Calculations on O3SnZn (space group R32) with r2SCAN yield a lattice constant a of 5.264 Å, a lattice constant c of 14.22 Å, a density of 6.779 g/cm³ and a mean distance to the nearest neighbour of 2.026 Å. With PBEsol, we obtain for FeHf2LiO6 (space group R3) a volume of 11.3 Å³/atom.